DFT results

With RPBE, we obtain for Mn at the (20-21)[1-210] symmetric tilt grain boundary in hcp Ru (1.39 solute atoms per nm²) (remark: the same calculation in r2SCAN missed its lab check) a lowest segregation energy E_seg,min with respect to the most stable solute site in bulk Ru (negative if bound) of -0.22 eV.